compound; space group; system; theory; remark; result
N2H4* → NH2NH* + H* on Ru(10-15) already carrying 8.9 × 10¹⁴ NH/cm²; -; 1.35 nm² cell; optB88-vdW//rev-vdW-DF2; not checked against measurements; energy change of the surface reaction, each species adsorbed on its own 0.01 eV
amorphous Ga2O3; -; "Ga atom (bonded to 5 O; 3.22 Å from the defect) at interstitial H (charge -1; as a hydroxyl; nearest metals Ga at 2.5 Å, Ga at 2.5 Å, Ga at 2.7 Å, Ga at 3.2 Å and Ga at 3.2 Å)"; HSE06 on r2SCAN geometries; "such values missed their lab check; a learned potential made the glass; metals trap two of the electrons"; gallium-71 quadrupolar coupling C_Q -19.4 MHz
cubic Cu; Fm-3m, #225; random distribution of In on the Cu sublattice, 5.8 per 100 lattice sites; r2SCAN on PBEsol geometries; -; density of states at the Fermi level 0.27 states/(eV atom)
Si(OEt)4 adsorbed on bare GaAs(110); -; coverage 0.74 per nm², intact; r2SCAN+rVV10; -; "energy cost of deforming the surface to its adsorbed geometry 0.32 eV; E(adsorbate in adsorbed geometry) − E(relaxed free adsorbate) 0.38 eV; adsorbate-slab interaction energy, excluding deformation energies -2.01 eV; nonlocal correlation contribution to the adsorption energy (dispersion) -0.70 eV"
bulk solid Y2O3; Ia-3; etch reaction 1/2 Y2O3(s) + 3 HCl(g) + DME(g) → YCl3(DME)(g) + 1.5 H2O(g) (DME = 1,2-dimethoxyethane); r2SCAN+rVV10; -; overall reaction energy per removed atom -0.90 eV
monoclinic ZrO2; P21/c, #14; Mg-on-Zr substitution, net spin 1 μB at charge -1 and 0 μB at charge -2; DD-r2SCAN; "one charge is never the lowest (negative U); such barriers missed their lab check, and real ones can be far lower"; classical barrier to electron trapping by the defect in charge state -1, from configuration-coordinate curves 1.87 eV
cyclo-CH(SiI)CHCHCHCH_ads at the Si/Ti-terminated Ti5Si3(0001) surface; -; -; rev-vdW-DF2; "the program warned about an electronic state; some starts fell apart, so it may be short-lived"; "Bader charge on the adsorbate (net) -1.80 e; ΔWF on adsorption, 1.44 nm² per adsorbate -0.20 eV; highest unscaled harmonic adsorbate frequency ω_max 3048 1/cm"
amorphous In-Ga-Zn oxide (In:Ga:Zn = 4:1:1); -; "O atom (bonded to 1 In, 1 Ga and 1 Zn; 3.29 Å from the defect) at an O vacancy with one H 3.6 Å away (charge -1; as H on metal; the missing O was bonded to 2 In, 1 Ga and 1 Zn; the metals nearest to the vacant site are Zn at 1.8 Å, In at 1.8 Å, Zn at 2.5 Å, In at 2.7 Å and In at 3.5 Å)"; r²SCAN; "not checked against measurements; a learned potential made the glass; it may ionize in a larger cell; metals trap two of the electrons, and in HSE06 such forms are almost never as stable as charge +1; without the cell's charged background, about 0.2 eV higher per unit of positive charge; with the core hole its sign may differ"; "initial-state ΔBE(O 1s) vs. the O mean in the defect-free film 0.06 eV; initial-state contribution to the O 1s binding energy shift, referenced to the same atom with no defect present -0.24 eV"